SrS$_3$ (Aea2, #41), +1.2% biaxial strain in the (001) plane / GLLB-SC / harmonic average of the effective mass of holes over crystal directions: 0.873 mₑ